Simulation summary

At the HSE06 level, Al4NAs2P in I-4 (remark: doubtful) shows a hole conductivity effective mass (directional harmonic mean) of 1.107 m₀.
According to SCAN+rVV10, ScBiSb2Te6 in R3m has a hole conductivity effective mass (directional harmonic mean) of 0.189 m₀.